Computed values

ZrN(100) (Fm-3m) contact to AlO2H(100) (Pnma) by r2SCAN+rVV10 with HSE06 band edges (remark: this method failed a lab check: a barrier's change between two metals on one substrate) → electron barrier 1.98 eV, hole barrier 5.87 eV
HfN(100) (Fm-3m) contact to K2S(111) (Fm-3m) by r2SCAN+rVV10 with HSE06 band edges (remark: this method failed a lab check: a barrier's change between two metals on one substrate) → electron barrier 0.08 eV, hole barrier 3.28 eV
TaO2(100) (P42/mnm) contact to RuAs2(010) (Pnnm) by r2SCAN+rVV10 with HSE06 band edges (remark: this method failed a lab check: a barrier's change between two metals on one substrate) → electron barrier -0.03 eV, hole barrier 1.03 eV
Cr2AlC(0001) (P63/mmc) contact to AlN(11-20) (P63mc) by r2SCAN+rVV10 with HSE06 band edges (remark: this method failed a lab check: a barrier's change between two metals on one substrate) → electron barrier 3.04 eV, hole barrier 2.61 eV